HSE06 (partly with r2SCAN force constants) + T-matrix and Boltzmann transport predicts that germanium substituting for gallium (Ge$_\text{Ga}$) in GaInZnO$_4$ (R3m) (ordered model, charge +1, no free-carrier scattering, 1e20 defects/cm³, 300 K, relaxation-time approximation) (remark: the same calculation in r2SCAN missed its lab check on dopants that give free carriers; the defect's scattering is probably a little low; the real, disordered material conducts heat much less well) has a phonon mean free path at 50% cumulative thermal conductivity of 150 nm.